DFT results

Formula & Symmetry & Case & Theory & Remark & Lowest principal value of the saddle's elastic dipole less the ground state's orientation average (positive if it expands the crystal) [eV] & Middle principal value of the saddle's elastic dipole less the ground state's orientation average (positive if it expands the crystal) [eV] & Highest principal value of the saddle's elastic dipole less the ground state's orientation average (positive if it expands the crystal) [eV] \\
\hline
monoclinic HfO2 & P21/c & As migration by the interstitial mechanism, path: the lowest for long-range travel along one line, charge +3 & r2SCAN & not checked against measurements & 1.8 & 5.6 & 8.8 \\
Ag & Fm-3m & B migration by the interstitial mechanism, path: the lowest for long-range travel & RPBE & a doubtful electronic state; the same calculation in PBEsol missed its lab check & -2.4 & -1.4 & 9.8 \\
4H-SiC & P63mc & Ga migration by the vacancy mechanism, path: the lowest for long-range travel within one plane, on Si's site, paired with a vacancy of Si, charge -1 & r2SCAN & a rival form or path lies close; the pair may not be bound; the supercell may bias an open shell's anisotropy; not checked against measurements & 5.4 & 8.6 & 32.0 \\
fluorite-type cobalt disilicide & - & Co-vacancy-assisted migration of Co-site Au, path: the lowest for long-range travel & r2SCAN & not checked against measurements & 2.9 & 5.3 & 9.3 \\
silicon-I & - & Ar diffusing interstitially, path: the lowest for long-range travel, charge 0 & HSE06 & a rival form or path lies close; the same calculation in r2SCAN missed its lab check & -14.7 & 7.2 & 7.2 \\
hexagonal lanthana & P-3m1, No. 164 & Zn diffusing interstitially, path: the lowest for long-range travel within one plane, charge 0 & r2SCAN & not checked against measurements & 2.1 & 11.4 & 22.5 \\
zincblende aluminum arsenide & F-43m, No. 216 & H diffusing interstitially, path: the lowest for long-range travel, charge -1 & r2SCAN & not checked against measurements & -4.3 & -3.6 & 11.2 \\
β-gallium(III) oxide & C2/m, No. 12 & Ni diffusing interstitially, path: the lowest for long-range travel along one line, charge +1 & PBEsol & a rival form or path lies close; the supercell may bias an open shell's anisotropy; not checked against measurements & -4.3 & -0.7 & 3.3 \\
zincblende gallium arsenide & F-43m, No. 216 & Mn diffusing interstitially, path: the lowest for long-range travel, charge +2 & r2SCAN & this method missed its lab check & 0.3 & 2.4 & 2.4 \\
magnesium oxide (MgO) & Fm-3m, No. 225 & B diffusing interstitially, path: the lowest for long-range travel, charge +3 & PBEsol & not checked against measurements & -6.5 & 4.4 & 19.4 \\
bixbyite indium(III) oxide & - & In-vacancy-assisted migration of In-site Fe, path: the lowest for long-range travel, charge -3 & r2SCAN & a rival form or path lies close; the supercell may bias an open shell's anisotropy; not checked against measurements & -7.9 & 2.0 & 4.4 \\
C54-titanium disilicide & - & Si-vacancy-assisted migration of Si-site Ge, path: the lowest for long-range travel along one line & RPBE & a rival form or path lies close; not checked against measurements & -2.9 & 2.5 & 5.1 \\
BN & F-43m & O migration by the interstitial mechanism, path: the lowest for long-range travel, charge 0 & r2SCAN & not checked against measurements & -18.3 & 9.2 & 18.9 \\
ordered Hf0.5Zr0.5O2 & Pc, No. 7 & Mn diffusing interstitially, an ordered alloy, path: the lowest for long-range travel along one line, charge +3 & PBEsol & a rival form or path lies close; the supercell may bias an open shell's anisotropy; not checked against measurements & -8.5 & 3.9 & 29.4 \\
α-quartz silica & - & Al diffusing interstitially, path: the lowest for long-range travel along one line, charge +3 & HSE06 & a rival form or path lies close; not checked against measurements & -5.7 & -2.1 & 1.8 \\
α-titanium & - & Ti-vacancy-assisted migration of Ti-site Al, path: the lowest for long-range travel within one plane & RPBE & a rival form or path lies close; the same calculation in PBEsol missed its lab check & -4.2 & -0.8 & 8.3 \\